Calculated properties

Be₃N₂ (space group P6₃/mmc, hexagonal) by r2SCAN meta-GGA (remark: without LO-TO splitting) => highest Γ-point phonon frequency 1123 cm-1
hexagonal perovskite Ba₅Nb₄O₁₅ by DFT (PBEsol) (remark: without LO-TO splitting) => highest Γ-point phonon frequency 836 cm-1
AgCd2InO4 (space group I-42m) by SevenNet-0+D3(BJ) (machine-learned potential) (remark: without LO-TO splitting) => highest Γ-point phonon frequency 519 cm-1
CaGeTe₂ (space group P4/mmm, tetragonal) by DFT (PBEsol) (remark: without LO-TO splitting) => highest Γ-point phonon frequency 207 cm-1